First-principles data

At the B3LYP-D4/C-PCM with no outer waters level, the neutral complex [Fe(C6H4O2)(OH)(H2O)3] in water (distorted octahedral, sextet, ligand bound by 2 phenolic O; ligand, in any protonation state: catecholate) shows a shortest bond length from Fe to the ligand's phenolic O of 1.970 Å, a longest bond length from Fe to the ligand's phenolic O of 1.978 Å, a Fe–O distance to the hydroxido ligand of 1.914 Å, a shortest Fe–OH2 bond length of 2.184 Å and a largest Fe–O_w bond distance of 2.260 Å.